Computed values

AuCuSb (P213) was studied in DFT-HSE06 (remark: doubtful: it includes the strain energy of another functional's geometry), where its E_f equals 0.00 eV per atom.
CdHgZn2S4 (I-42m) was studied in DFT-HSE06, where its E_f equals -0.69 eV per atom.
Within DFT-PBEsol, Mg3RuAu2 (P4/mmm) is found to have an E_f of -0.31 eV per atom.
Rb3OsS4 (I4/mmm) was studied in DFT-HSE06 (remark: doubtful: it includes the strain energy of another functional's geometry), where its E_f equals -0.53 eV per atom.
PtCu2Al3 (P4/mmm) was studied in DFT-PBEsol, where its E_f equals -0.45 eV per atom.
Ba2PdS (R-3m) was studied in DFT-HSE06, where its E_f equals -1.40 eV per atom.
TaAu5 (P4/mmm) was studied in DFT (LDA), where its E_f equals -0.06 eV per atom.
RuPd3Ni2Si3 (Amm2) was studied in PET-OMat-S (machine-learned potential), where its E_f equals -0.57 eV per atom.
Al6S2OSe6 (Imm2) was studied in SCAN (remark: doubtful: it includes the strain energy of another functional's geometry), where its E_f equals -1.26 eV per atom.
YLuGe2O7 (C2) was studied in DFT-r2SCAN, where its E_f equals -2.86 eV per atom.
Within MS-PBEl, Co2PtCu2Al3 (Pmm2) (remark: doubtful: it includes the strain energy of another functional's geometry) is found to have an E_f of -0.42 eV per atom.
RePd5Si (P4/mmm) was studied in vdW-DF-C09 (remark: doubtful: it includes the strain energy of another functional's geometry), where its E_f equals -0.09 eV per atom.